Mn substituting for Ni at the (011) twin boundary in MnP-type NiSi, one solute atom per 0.66 nm²
functional: RPBE
remark: not checked against measurements
solute binding energy at the most stable site relative to a substitutional site in bulk NiSi, negative if bound: -0.08 eV